Calculated properties

Formula; Symmetry; Case; Theory; Remark; Cell volume per atom [Å³ per atom]
MnCo4In3; R-3m; -; r2SCAN; doubtful; 14.3
La4IrO7; C2/m; at 4 GPa; PBEsol; -; 14.6